Calculated properties

According to GGA-PBEsol, Hg2PbSTe3Zn [#25] has an electron effective mass of 0.17 m₀.

According to r²SCAN, Cs3NbO2S2 [#44] has an electron effective mass of 0.64 m₀.